1. IrSi (iridium monosilicide) (space group P2<sub>1</sub>3), (001)-oriented surface, slab thickness = 4.7 Å: PBEsol ionisation energy 4.88 eV
2. α-germanium(111) slab, slab thickness 13.3 Å, H-passivated: r2SCAN ionisation energy 4.58 eV
3. diamond cubic elemental silicon(111) slab, slab thickness 19.0 Å, H-passivated: PBEsol ionisation energy 4.65 eV
4. rutile GeO2 (space group P42/mnm), (101) surface, 4.8 Å film: PBEsol ionisation energy 8.21 eV
5. ordered InTe<sub>0.5</sub>S<sub>0.5</sub>(110) slab (space group Pmn2<sub>1</sub>), slab thickness = 7.8 Å: revTPSS ionisation energy 5.45 eV
6. ordered In<sub>0.4</sub>Ga<sub>0.6</sub>As(11-20) slab (space group R3m), slab thickness = 8.2 Å: PBE ionisation energy 4.80 eV
7. LiAlO<sub>2</sub> (lithium aluminium oxide) (space group P4<sub>1</sub>2<sub>1</sub>2), (001)-oriented surface, slab thickness = 4.7 Å: PBEsol ionisation energy 6.12 eV
8. GeSi<sub>5</sub>(11-20) slab (space group P3m1), slab thickness 3.9 Å, H-passivated: r2SCAN+rVV10 ionisation energy 5.20 eV
9. indium gallium aluminum sulfide (InGa<sub>2</sub>AlS<sub>6</sub>) (space group Cm), nanosheet, 1-layer: PBE+D3(BJ) (remark: doubtful) ionisation energy 6.23 eV
10. Ga<sub>4</sub>InPSb<sub>4</sub>(010) slab (space group Cm), slab thickness = 6.4 Å: PBEsol ionisation energy 4.74 eV
11. ordered Mg<sub>0.5</sub>Zn<sub>0.5</sub>O(001) slab (space group I4<sub>1</sub>/amd), slab thickness = 4.3 Å: HSE06@PBE ionisation energy 5.98 eV
12. B2NP (space group R3m), (11-20) surface, 5.8 Å film: PBE ionisation energy 5.38 eV
13. ordered Sn<sub>0.25</sub>Ge<sub>0.75</sub>(11-20) slab (space group R3m), slab thickness 4.2 Å, H-passivated: revPBE+D3(BJ) ionisation energy 4.88 eV
14. zinc-blende hafnium(IV) carbide(110) slab, slab thickness = 7.1 Å: HSE06@PBE ionisation energy 3.73 eV
15. ordered PdTe<sub>0.5</sub>S<sub>1.5</sub>, nanosheet: HSE06 (remark: doubtful: the step to a band edge, which was taken from another method's bands, may not hold here) ionisation energy 5.79 eV
16. AlBN<sub>2</sub>(010) slab (space group Cm), slab thickness = 6.7 Å: PBE ionisation energy 4.81 eV
17. Ga<sub>3</sub>PAs<sub>2</sub>(11-20) slab (space group P3m1), slab thickness = 5.9 Å: PBE0@PBE ionisation energy 5.87 eV
18. Sc<sub>2</sub>O<sub>3</sub> (scandium sesquioxide) (space group R-3c), (10-11)-oriented surface, slab thickness = 8.8 Å: HSE06 ionisation energy 6.60 eV
19. cubic dipotassium hexabromoplatinate(111) slab (space group Fm-3m), slab thickness = 11.5 Å: r2SCAN ionisation energy 6.54 eV
20. titanium tin sulfide (TiSnS<sub>4</sub>) (space group Cm), nanosheet, 1-layer: PBE+D3(BJ) ionisation energy 6.31 eV
21. β-carborundum(110) slab, slab thickness 10.9 Å, H-passivated: optB88-vdW ionisation energy 5.34 eV
22. ordered W<sub>0.5</sub>Mo<sub>0.5</sub>Te<sub>2</sub> (space group C2/m), nanosheet, 2-layer slab: PBEsol ionisation energy 4.70 eV
23. MoS2, sheet: revPBE ionisation energy 5.73 eV
24. MgO (magnesium monoxide) (space group Fm-3m), (001)-oriented surface, slab thickness = 12.6 Å: HSEsol ionisation energy 6.21 eV; vs observed: MgO (Fm-3m): ionisation energy 6.7 eV (MIES)